First-principles data

RPBE-D3//r2SCAN+rVV10 gives Hf(NEtMe)4 adsorbed on bare In0.5Ga0.5As(110) (coverage 0.51 per nm², intact) (remark: the same calculation in r2SCAN+rVV10 missed its lab check; the alloy is an ordered stand-in) a ΔE$_{ads}$ (negative means binding) of -1.18 eV.
PBEsol on HSE06 geometries predicts that B replacing Si neighboring a C antisite on the Si site in 4H-silicon carbide (P6$_3$mc) (4H polytype, charge 0, spin 1/2, on the quasi-cubic site of Si and the quasi-cubic site of Si, about C1 symmetry, nucleus: C with 4 Si at 1.88 to 1.90 Å, 2.94 Å from the atom with the most spin) has an isotropic HFCC for ¹³C of 11.0 MHz, an anisotropic ¹³C HFC A$_{aniso}$ (A∥ = A$_{iso}$ + 2A_aniso) of 5.57 MHz and a spin density integrated over the atom's Voronoi cell of 0.051 electrons.
DFT-HSE06 predicts that N on O's site in rutile GeO2 (P42/mnm) (net spin 0 μB at charge +3 and 1 μB at charge +2) (remark: it has rearranged away from the named sites; one charge is never the lowest (negative U); the same atoms are lower as another defect) has a (3+/2+) thermodynamic transition level above the valence band edge of 0.58 eV and a (3+/2+) thermodynamic transition level below the conduction band edge of 3.20 eV.
r2SCAN+rVV10 predicts that the etch step (*N)2(*NH)SiF + HF(g) → (*N)(*NH)SiF2 + *NH (HF breaking the Si-N back bond (to *N)) on amorphous Si3N4 with 4.3 F and 4.3 NH per nm² (at the Si that starts bonded to F at 1.59, N at 1.69, N at 1.80 and N at 1.84 Å, whose 1.80 Å bond breaks, 1.16 nm² cell) (remark: this method missed its lab check on barriers; a ligand bridges two atoms, which the equation doesn't show; its edge-sharing tetrahedra may be unusually reactive; one patch of a glass that a learned potential made; one site of one small amorphous model; the surface is metastable, as it has a lower form) has a reverse barrier of 1.05 eV.